Simulation summary

Br-terminated Si(001)-(2×1) except at the reaction site, reaction Si2H6(g) → Si2H5* + H* (dissociative adsorption) at the two atoms of one dimer (bare Si and bare Si), cell cross-section 2.36 nm² parallel to the surface by transition-state theory on r2SCAN+rVV10 (remark: this method missed its lab check on barriers) → log10 of the surface reaction rate constant in s⁻¹, starting from the adsorbed state, at 800 °C 11.6, log10 of the surface reaction rate constant in s⁻¹, starting from the adsorbed state, at 1000 °C 11.7
a-SiO2, surface OH number density = 4.1 per nm², etch step (*O)3SiF + HF(g) + H2O(g) → (*O)2SiF2 + *OH + H2O(g) (HF breaking the Si-O back bond, with H2O as the proton's relay), site with one Si atom initially bonded to one F (1.59 Å) and three O (1.60, 1.62, 1.63 Å), 1.45 nm² surface cell by transition-state theory on r2SCAN+rVV10 (remark: this method missed its lab check on barriers; a higher saddle may lie on the way; one patch of a glass that a learned potential made; one site of one small amorphous model; the reference surface relaxed to a lower form; the surface is metastable, as it has a lower form) → log10 of the surface reaction rate constant in s⁻¹ at 25 °C, from the adsorbed state 1.4, log10 of the surface reaction rate constant in s⁻¹ at 250 °C, from the adsorbed state 5.7, log10 of the surface reaction rate constant in s⁻¹ at 600 °C, from the adsorbed state 7.9
clean Si(001)-2×1, with its top two layers of Ge, reaction SiH4(g) → SiH3* + H* (dissociative adsorption) at the two atoms of one dimer (bare Ge and bare Ge), 2.36 nm² cell by transition-state theory on r2SCAN+rVV10 (remark: this method missed its lab check on barriers) → log10 of the surface reaction rate constant in s⁻¹, starting from the adsorbed state, at 800 °C 9.1